| formula | symmetry | method | result |
|---|---|---|---|
| Hf1 Ir5 Ta4 | P4/mmm | r²SCAN | D(EF) with spin-orbit interaction 0.73 per eV per atom; cohesive energy with SOC 7.49 eV per atom |
| Ag1 Nb3 Pd1 | I4mm | r²SCAN | interband ε2 averaged over 800–2500 nm 45 |
| Cs2TlInCl6 | Fm-3m | r2SCAN + spin-orbit coupling | spin splitting of the valence band 0.00 meV; valence-band spin-splitting coefficient α 0.00 eV Å; CB spin splitting 0.00 meV; spin-splitting strength α in the conduction band 0.00 eV Å |
| CmHCl₂ | R3m | r2SCAN+rVV10 | electron DOS mass mde 13 m_e; effective density of states in the conduction band at 300 K 1.1e+21 cm^-3; E(next same-spin CB) − E(lowest CB) 0.10 eV; effective mass (holes) 1.9 m_e; hole density-of-states effective mass 2.0 m_e; effective density of states for holes at T = 300 K 7.3e+19 cm^-3 |